DFT results

crystal  symmetry  case  method  result
CoIr₂PtSi₅  P3m1  -  DFT-r2SCAN  electronic density of states near the Fermi level (within about 0.2 eV) 0.401 states/eV per atom
Co₄Pd  R-3m  ferromagnetic configuration  DFT-r2SCAN  electronic density of states near the Fermi level (within about 0.2 eV) 0.758 states/eV per atom; spin polarization near E_F -63.90 %; largest local magnetic moment (spin contribution) 1.941 Bohr magnetons
Sc3Au2Al2Zn2  Cm  -  DFT-PBEsol  electronic density of states near the Fermi level (within about 0.2 eV) 0.613 states/eV per atom; G_H 53.79 GPa; Hill Young's modulus E_H 136.9 GPa; Voigt-Reuss-Hill Poisson ratio ν_VRH 0.273; aggregate compressional wave velocity V_P 4.790 km s⁻¹; shear sound speed (polycrystalline) 2.677 km s⁻¹
Co₂CuIn₂  I4/mmm  +2.4% uniaxial deformation along [100], cell otherwise fixed  DFT-PBEsol  electronic density of states near the Fermi level (within about 0.2 eV) 0.895 states/eV per atom; spin polarization near E_F -64.50 %; largest local magnetic moment (spin contribution) 1.522 Bohr magnetons; strain energy per atom 3.474 meV atom⁻¹; σ_uniaxial (tensile > 0) 3.124 GPa